Simulation summary

amorphous SiOC (9 at.% C, no H, modeled as Si₄₂C₁₀O₆₄), one Ar atom, lowest-energy site in one cell, centered 3.38 Å from the nearest atom of the pristine glass, shortest contact Ar–O 3.39 Å / rev-vdW-DF2 on r2SCAN+rVV10 geometries (remark: not checked against measurements; the glass is a bond-switching model) / E_sol (vs. free gas, < 0 if bound): -0.27 eV
Ta2N in P-31m, interstitial Ni / RPBE on r2SCAN geometries (remark: not checked against measurements) / dissolution energy of Ni, referenced to bulk Ni: 3.27 eV